Simulation summary

[vdW-DF2] tetragonal TiRh: formation energy from the elements = -0.73 eV atom⁻¹; vs measured: TiRh (phase not stated): formation enthalpy = -143 kJ/mol (calorimetry at 1400 K, high-temperature mixing calorimetry)
[PBE0] defect chalcopyrite CdGa2S4 (#82): formation energy from the elements = -0.83 eV atom⁻¹
[PBE0] cubic Cs2SnBr6: formation energy from the elements = -1.39 eV atom⁻¹
[r2SCAN0] geikielite (MgTiO3): formation energy from the elements = -3.31 eV atom⁻¹; vs measured: formation enthalpy = -1572.8 kJ/mol, or -3.2602 eV/atom (geikelite, 298.15 K)
[rVV10] perovskite KMgF3: formation energy from the elements = -3.48 eV atom⁻¹
[HSE06+D3] MAX-phase V2GeC: formation energy from the elements = -0.62 eV atom⁻¹
[RPBE] HoAu3 (Pmmn): formation energy from the elements = -0.72 eV atom⁻¹
[PBE0] Hg3Se2Br2 (#12): formation energy from the elements = -0.49 eV atom⁻¹
[HSE06+D3] NbRh3 (#221): formation energy from the elements = -0.73 eV atom⁻¹
[DFT (LDA)] antigorite (Mg48Si34O85(OH)62): formation energy from the elements = -2.58 eV atom⁻¹; vs measured: formation enthalpy = -70942 kJ/mol, or -2.5267 eV/atom (antigorite, 298 K, natural sample A, slight iron content, drop solution calorimetry)
[r2SCAN0] Tm2S3 (Ia-3): formation energy from the elements = -2.50 eV atom⁻¹
[HSEsol] HfAg (#129): formation energy from the elements = -0.13 eV atom⁻¹
[BEEF-vdW] fangite (Tl3AsS4): formation energy from the elements = -0.35 eV atom⁻¹
[BLYP] rhombohedral CsGeI3 (remark: it relaxed far from the starting structure): formation energy from the elements = -0.89 eV atom⁻¹
[DFT (r2SCAN)] BaH2 (#62): formation energy from the elements = -0.64 eV atom⁻¹; vs measured: formation enthalpy = -41 kcal/mol (orthorhombic)
[DFT (r2SCAN)] trigonal SrGe2: formation energy from the elements = -0.57 eV atom⁻¹